| crystal | case | functional | remark | result |
|---|---|---|---|---|
| β-Si3N4(0001) with 6.0 OH/nm² and 6.0 NH/nm² | reaction O-H* + Hf(NMe2)4 → O-Hf(NMe2)3* + HNMe2 (Hf(NMe2)4 = tetrakis(dimethylamido)hafnium) at a full inhibitor layer of (dimethylamino)trimethylsilane (bound by SiMe3(NMe2) + H* → SiC3H9* + C2H7N; 2.0 per nm²), 1.50 nm² cell, gas at 10 Pa | transition-state theory on rev-vdW-DF2//r2SCAN+rVV10 | not checked against measurements; from a constrained structure, not a true saddle; the slab has a lower form; with estimated vibrations | log10 of the net turnover frequency in s⁻¹ at 150 °C, neglecting competing reactions -14.3; log10 of the net turnover frequency in s⁻¹ at 250 °C, neglecting competing reactions -12.2; log10 of the net turnover frequency in s⁻¹ at 350 °C, neglecting competing reactions -10.7 |
| amorphous SiO2 surface bearing 4.1 OH groups per nm² | reaction O-H* + Hf(MeCp)2Me(OMe) → O-Hf(MeCp)2(OMe)* + CH4 (Hf(MeCp)2Me(OMe) = methoxo(methyl)bis(methylcyclopentadienyl)hafnium) at a full inhibitor layer of trimethoxy(propyl)silane (bound by Si(nPr)(OMe)3 + H* → SiC5H13O2* + CH4O; 2.8 per nm²), 1.45 nm² cell, gas at 10 Pa | transition-state theory on HSE06-D3(BJ)//r2SCAN+rVV10 | not checked against measurements; a structure isn't fully relaxed; from a constrained structure, not a true saddle; one patch of a glass that a learned potential made; the final products' energy is unknown; the slab has a lower form; with estimated vibrations | log10 of the net turnover frequency in s⁻¹ at 150 °C, neglecting competing reactions -48.4; log10 of the net turnover frequency in s⁻¹ at 250 °C, neglecting competing reactions -39.9; log10 of the net turnover frequency in s⁻¹ at 350 °C, neglecting competing reactions -34.1 |
| (3 NH2 + 1 NH3) per 4 top Al atoms on AlN(0001) | reaction N-H* + hexyne → N-(hexyne·H)* (hexyne = 3-hexyne), 1.00 nm² cell, gas at 10 Pa | transition-state theory on HSE06-D3(BJ)//r2SCAN+rVV10 | r2SCAN+rVV10 missed its lab check on sticking probabilities; a higher saddle may lie on the way; a lower path may exist; the polar slab has an unscreened field; the product can fall back, so it assumes a further step that takes 1 s | log10 of the net turnover frequency in s⁻¹ at 150 °C, neglecting competing reactions -18.8; log10 of the net turnover frequency in s⁻¹ at 250 °C, neglecting competing reactions -15.4; log10 of the net turnover frequency in s⁻¹ at 350 °C, neglecting competing reactions -13.2; log10 of the net turnover frequency in s⁻¹ at 450 °C, neglecting competing reactions -12.1 |
| Cu(111) (clean surface) | reaction HfCl4 → HfCl3* + Cl* at a full inhibitor layer of ethanol (bound by EtOH → C2H5O* + ½ H2; 4.7 per nm²), less one molecule per cell,, 1.48 nm² cell, gas at 10 Pa | transition-state theory on r2SCAN+rVV10 | not checked against measurements; includes a rearrangement of the surface; the inhibitors move aside, over an unknown barrier; the product can fall back, so it assumes a further step that takes 1 s; with estimated vibrations | log10 of the net turnover frequency in s⁻¹ at 150 °C, neglecting competing reactions -2.7; log10 of the net turnover frequency in s⁻¹ at 250 °C, neglecting competing reactions -2.0; log10 of the net turnover frequency in s⁻¹ at 350 °C, neglecting competing reactions -1.5 |